Zn4P6ON12 (space group I-43m), O on N's site, in equilibrium with the phases into which the crystal would decompose; r2SCAN with HSE06 band edges; defect formation energy at mid-gap: 0.71 eV
open-framework Si (Si24) (space group Cmcm, orthorhombic), substitutional boron impurity, site 8f at 0 0.03 0.09, in the growth that favours it most; r2SCAN with HSE06 band edges; defect formation energy at mid-gap: 0.86 eV
Hf1 O4 Ti1 (space group I4_1/a, tetragonal), niobium at the titanium position, in the growth that favours it most; r2SCAN with HSE06 band edges (remark: further charges may be stable); defect formation energy at mid-gap: -0.89 eV
O8 Sc1 Te2 V1 (space group P2_1/c, monoclinic), tellurium on the vanadium site, in the growth that favours it most; r2SCAN+rVV10 with HSE06 band edges; defect formation energy at mid-gap: 1.38 eV
Al2 Mg1 O6 Ti1 (space group R3, rhombohedral), aluminum on the titanium site, in the growth that favours it most; r2SCAN with HSE06 band edges; defect formation energy at mid-gap: 0.37 eV
F1 O1 Y1 (space group Pnma, orthorhombic), fluorine monovacancy, in the growth that favours it most; r2SCAN with HSE06 band edges (remark: further charges may be stable); defect formation energy at mid-gap: -0.36 eV
Ba3(AsO4)2 (space group R-3m), La on Ba's site, site 3a at 0 0 0, in the growth that favours it most; r2SCAN with HSE06 band edges; defect formation energy at mid-gap: 0.23 eV
Ba3 O7 Sr4 (space group Immm, orthorhombic), potassium at the barium position, site 4i at 0 0 0.15, in the growth that favours it most; r2SCAN with HSE06 band edges; defect formation energy at mid-gap: -0.72 eV
rutile SnO2, tin self-interstitial, in the growth that favours it most; r2SCAN with HSE06 band edges (remark: further charges may be stable); defect formation energy at mid-gap: 0.60 eV
Cd1 F6 Sn1 (space group R-3, rhombohedral), aluminum at the tin position, in the growth that favours it most; r2SCAN with HSE06 band edges (remark: further charges may be stable); defect formation energy at mid-gap: 1.01 eV
O6 Sc2 W1 (space group P4_2/mnm, tetragonal), manganese at the scandium position, in the growth that favours it most; r2SCAN with HSE06 band edges (remark: further charges may be stable); defect formation energy at mid-gap: 0.39 eV
HgCdO2 (space group C2/m), interstitial Hg, in equilibrium with the phases into which the crystal would decompose; r2SCAN with HSE06 band edges (remark: further charges may be stable; The perfect crystal gains by a distortion that a defect or a carrier set off in another calculation, so it is probably unstable at 0 K, and these numbers are for the undistorted form); defect formation energy at mid-gap: 2.24 eV
Bi2 Mg1 O4 (space group C2/m, monoclinic), nickel at the magnesium position, in the growth that favours it most; r2SCAN with HSE06 band edges; defect formation energy at mid-gap: 0.16 eV
O4 Ti1 Zr1 (space group P2/c, monoclinic), titanium self-interstitial, in the growth that favours it most; r2SCAN with HSE06 band edges (remark: further charges may be stable); defect formation energy at mid-gap: -1.68 eV
gurimite (Ba3V2O8), lanthanum at the barium position, site 6c at 0 0 0.21, in the growth that favours it most; r2SCAN with HSE06 band edges (remark: further charges may be stable); defect formation energy at mid-gap: -0.57 eV
defect chalcopyrite HgAl2Se4, manganese at the aluminum position, site 2c at 0 0.5 0.25, in the growth that favours it most; r2SCAN with HSE06 band edges (remark: further charges may be stable); defect formation energy at mid-gap: 0.68 eV